Within PBEsol, Bi$_3$O$_4$I [P4/mmm] is found to have an incompressibility of 67 GPa.
HfTiZr4In4 [P4/m] was studied in HISS, where its DOS near E$_F$ (about ±0.2 eV) equals 0.442 states/eV per atom, its spin polarisation in the vicinity of the Fermi level equals -4.93 % and its maximum spin magnetic moment on a single atom equals 1.762 μB.
Within PBEsol, Hf$_6$Co$_4$Cu$_5$Au [Amm2] (at 12 GPa) is found to have a DOS near E$_F$ (about ±0.4 eV) of 0.706 states/eV per atom.
Co$_3$Ni$_3$Sn$_2$ [Pm] was studied in PBEsol, where its average Ni-site bond length (12 nearest neighbors) equals 2.600 Å.
La$_5$Ag$_4$Sn [P4/mmm] was studied in OFR2, where its calculated band-gap energy equals 0.00 eV.
Sn$_6$S$_2$SeTe$_3$ [C2/m] was studied in PBEsol, where its calculated band-gap energy equals 0.00 eV.
Within PBEsol, Co4CuAl5 [P4/mmm] is found to have an elastic stiffness constant C$_{33}$ of 255.3 GPa, an elastic stiffness constant C$_{44}$ of 139.8 GPa, a VRH Poisson's ratio of 0.244, a longitudinal sound velocity v$_l$ (polycrystalline) of 7.204 km s⁻¹, a transverse acoustic velocity v$_T$ in polycrystalline form of 4.190 km s⁻¹ and a Debye temperature Θ$_D$ from the average sound velocity of 612.1 K.
Within mBJ, Mg$_7$S$_5$Se$_2$ [R$\bar{3}$m] (-2.4% biaxial strain parallel to (0001), zero out-of-plane strain) is found to have a conduction-band effective mass of 0.37 m_0.